HSE06 run on tetragonal SrTiO3 in I4/mcm, Cu on Ti's site, net spin 2 μB at charge -1 and 1 μB at charge -2 (remark: depends on the cell's size; may include a distortion of the host itself; such values missed their lab check) finished: relaxation energy in charge state -1, from the equilibrium geometry of charge state -2 = 0.95 eV, SHR in charge state -1, from the geometry of charge state -2 = 25, effective phonon energy at charge -1, -1/-2 configuration coordinate = 30 meV, relaxation energy in charge state -2, from the equilibrium geometry of charge state -1 = 1.02 eV, SHR in charge state -2, from the geometry of charge state -1 = 25, effective phonon energy at charge -2, -1/-2 configuration coordinate = 32 meV